scandium cadmium tin oxide (Sc2Cd3SnO8) in Cm was studied in LDA, where its ΔEf equals -2.3 eV/atom.
Within PET-OMAD-S (machine-learned potential), barium yttrium indium telluride (Ba2YInTe5) in Cmc21 is found to have a ΔEf of -1.3 eV/atom.
Within PBE, ordered Ta0.25Nb0.75P in Pmmm is found to have a ΔEf of -0.6 eV/atom.
Within MACE-MPA-0 (machine-learned potential), Mn3Co2NiPb6 in Cmmm is found to have a ΔEf of 0.3 eV/atom.
Within PET-OMAD-S (machine-learned potential), InP2N3 in Cm is found to have a ΔEf of -0.3 eV/atom.
Ga3N2As in Imm2 was studied in MACE-MPA-0 (machine-learned potential), where its ΔEf equals -0.2 eV/atom.
Ti4ZnPbC2 in P-6m2 was studied in PET-OMat-S (machine-learned potential), where its ΔEf equals -0.6 eV/atom.
Within rev-vdW-DF2, Bi2Te3-type In2Te3 (remark: doubtful: it includes the strain energy of another functional's geometry) is found to have a ΔEf of -0.2 eV/atom. Experimentally, In2Te3 (F-43m) has a formation enthalpy of -45.8 kcal/mol (298 K).